Simulation summary

## InGaAl2Sb4 in P-42m
r²SCAN results
density of states within about 0.4 eV of the Fermi level: 0.384 states/eV per atom

## In3S4 in I41/amd, Pb substituting for In (6-fold site), 1 in 12
r²SCAN results
lattice constant a: 7.883 Å
lattice constant c: 11.02 Å
mean distance from the doped site to its 6 nearest neighbours: 2.904 Å
change in volume per atom: 1.537 %